Computed values

At the r2SCAN on r2SCAN+rVV10 geometries level, a surface Co atom (bonded to 9 Co, and to Ga of the adsorbate; level with the adsorbate-free surface's top heavy atom; one of 2 alike) beside intact adsorbed GaMe3 on clean Co(0001) (adsorbed at a surface density of 1.19 × 10¹⁴ per cm²) (remark: at best metastable, as a reacted form is lower) shows a Bader charge on Co in the ground state of -0.02 e, a final-state Bader charge of Co, including the core-hole charge of -0.12 e, a ground-state μ_spin(Co) of 1.82 μ_B and a Co local magnetic moment (spin part, with core hole) of 0.49 μ_B. At the r2SCAN on r2SCAN+rVV10 geometries level, a surface Co atom (bonded to 7 Si, and to Ti of the adsorbate; 0.5 Å below the adsorbate-free surface's top heavy atom) beside intact adsorbed TiI4 on Si-terminated bare CoSi2(111) surface (outermost trilayer Si-Co-Si) (adsorbed at a surface density of 0.91 × 10¹⁴ per cm²) (remark: partly dissociated, with a bond stretched by over 18%; at best metastable, as a reacted form is lower) shows a Bader charge on Co in the ground state of -1.23 e and a final-state Bader charge of Co, including the core-hole charge of -0.92 e.